We ran r²SCAN+rVV10 on Cl6Ge2LiRb (C2/c, no. 15) and found that its main component V_zz of the EFG tensor at Rb is -2.85 ×10²¹ V/m², its quadrupole asymmetry parameter for rubidium is 0.52, its magnitude of C_Q(Rb) is 9.21 MHz, its position of the highest-frequency peak in the rubidium NQR spectrum is 4.81 MHz, its main component V_zz of the EFG tensor at Li is -0.047 ×10²¹ V/m² and its quadrupole asymmetry parameter for lithium is 0.80.
We ran DFT (r2SCAN) on Hf2K2O5 (Pnna, no. 52) and found that its pressure derivative of the band gap is 8.8 meV/GPa, its calculated ∂E_g/∂(ln V) is -0.80 eV, its calculated direct-gap volume deformation potential a_V is -0.98 eV and its bulk modulus (K) is 90.9 GPa.
When CuGeLa2N (P2_1/m, no. 11) is calculated with DFT (r2SCAN), the mean Bader atomic volume of lanthanum is 22.4 Å^3, the mean Bader atomic volume of copper is 16.2 Å^3, the mean Bader atomic volume of germanium is 30.4 Å^3 and the mean Bader atomic volume of nitrogen is 15.4 Å^3.
When C10H14NO5P (P21) is calculated with r²SCAN+rVV10 shifted to the HSE06 gap, the n (E ∥ b, λ = 589 nm) is 1.63, the index of refraction for 589 nm light polarized perpendicular to the bc-plane is 1.68 and the refractive index n_c at 589 nm is 1.74.
When FeHfPt2 (I4/mmm, no. 139) is calculated with DFT (r2SCAN), the mean Bader charge on hafnium atoms is 1.82 e, the mean Bader charge on iron atoms is 0.39 e and the mean Bader charge on platinum atoms is -1.10 e.
We ran DFT (r2SCAN) on F6IrLiTl (C2/c, no. 15) and found that its DOS effective mass m_d* of the conduction band is 24 m_0, its effective density of states at the conduction band edge at 300 K is 3e+21 cm⁻³, its separation between the lowest conduction band and the next one of the same spin is 0.03 eV, its effective hole mass is 20 m_0, its hole DOS effective mass is 13 m_0 and its effective density of states in the valence band at 300 K is 1.1e+21 cm⁻³.
When Al9Mg2Pt3 (Cmcm, no. 63) is calculated with DFT (r2SCAN), the average interband contribution to Im(ε) in the 800–2500 nm range is 35.
We ran DFT (r2SCAN) on As8NiRu3 (P2/m, no. 10) and found that its number of 4p electrons per arsenic atom in filled states is 3.3 and its arsenic 4p band centre (filled states only, Fermi level at zero) is -4.19 eV.